Calculated properties

When a surface Ti atom (bonded to 6 O; 1.6 Å below the adsorbate-free surface's top heavy atom) beside intact adsorbed HfCl4 on hydroxylated anatase TiO2(001), with 4.7 terminal OH per nm² (coverage 0.78 per nm²) is calculated with r2SCAN on r2SCAN+rVV10 geometries (remark: the real surface's full reconstruction is left out), the ground-state Bader charge of Ti is 2.33 e.